DFT results

crystal	space group	system	theory	result
beta-silicon nitride	-	B_Si–C_N complex, charge +1, spin 1/2, on the N site with 3 Si at a mean 1.73 Å, about C1 symmetry, nucleus: Si with 3 N at 1.72 to 1.73 Å and 1 C at 1.88 Å, 1.88 Å from the atom with the most spin	DD-PBE0 on HSE06 geometries	site spin magnetisation (Voronoi-cell integration) 0.007 electrons
c-silicon	-	C_i–N_i complex, charge 0, spin 1/2, about Cs symmetry, nucleus: Si with 1 N at 1.74 Å, 1 C at 1.84 Å and 3 Si at 2.32 to 2.50 Å, 1.84 Å from the atom with the most spin, mean of 2 alike	HSE06	site spin magnetisation (Voronoi-cell integration) 0.013 electrons; integrated s spin density inside the atomic PAW sphere -0.004 electrons; net p-electron spin within the atom's projector augmented-wave sphere -0.011 electrons; d-orbital spin population in the atom's PAW sphere 0.014 electrons
baddeleyite-type hafnia	-	Ni_Hf center, charge -2, spin 1, about C1 symmetry, nucleus: Hf with 7 O at 1.97 to 2.28 Å, 3.78 Å from the atom with the most spin	r2SCAN on HSE06 geometries	site spin magnetisation (Voronoi-cell integration) 0.005 electrons
alpha-quartz silicon dioxide	-	C_O–Mg_Si complex, charge -1, spin 1/2, about C1 symmetry, nucleus: Si with 4 O at 1.60 to 1.63 Å, 2.9 Å from the atom with the most spin	r2SCAN on HSE06 geometries	site spin magnetisation (Voronoi-cell integration) 0.011 electrons
4H-silicon carbide	-	P_Si–V_Si complex, 4H polytype, charge 0, spin 3/2, on the hexagonal site of Si and the quasi-cubic site of Si, about Cs symmetry, nucleus: Si with 4 C at 1.83 to 1.92 Å, 4.92 Å from the atom with the most spin, mean of 2 alike	DD-PBE0 on HSE06 geometries	site spin magnetisation (Voronoi-cell integration) 0.009 electrons
cassiterite (stannic oxide)	-	V_Sn–H_i complex, charge -2, spin 1/2, about C1 symmetry, nucleus: Sn with 6 O at 2.02 to 2.07 Å, 2.07 Å from the atom with the most spin	DD-PBE0 on HSE06 geometries	site spin magnetisation (Voronoi-cell integration) -0.007 electrons
sinoite (disilicon dinitride oxide)	-	Cu_Si center, charge 0, spin 3/2, about C1 symmetry, nucleus: Si with 1 O at 1.61 Å and 3 N at 1.71 to 1.77 Å, 3.16 Å from the atom with the most spin	HSE06	site spin magnetisation (Voronoi-cell integration) 0.004 electrons; integrated s spin density inside the atomic PAW sphere -0.003 electrons; net p-electron spin within the atom's projector augmented-wave sphere -0.007 electrons; d-orbital spin population in the atom's PAW sphere 0.006 electrons
wurtzite zinc(II) oxide	#186	F_O–N_O complex, charge +1, spin 1/2, about Cs symmetry, nucleus: F with 4 Zn at 2.15 to 2.24 Å, part of the defect, 3.21 Å from the atom with the most spin	r2SCAN on HSE06 geometries	site spin magnetisation (Voronoi-cell integration) -0.002 electrons